GeSe₂ with an amorphous structure, reaction Ge-Se + H2S → Ge-SH + H-Se of one molecule with one Ge-Se bond, reacted configuration for one typical 2.39 Å bond, starting first shell of attacked Ge: 4 Se, of departing Se: 2 Ge, starting angle at Se 80°; r²SCAN+rVV10 (remark: a learned potential made the glass); Bader charge of the attacked Ge: 1.08 e; Bader charge of the leaving Se: -0.15 e; Bader charge of the molecule's S: -0.39 e; Bader charge of the transferred H: -0.06 e